Simulation summary

Ba2Sc2O5 in Pbam, Se substituting for O (site 2 of 3), 1 in 20
functional: MACE-MPA-0 (machine-learned potential)
energy of substitution: 4.18 eV

trigonal PtAs in P-3m1, Cu_Pt, 1 in 18
functional: hybrid DFT (HSE06)
remark: doubtful: it includes the strain energy of another functional's geometry
energy of substitution: 1.44 eV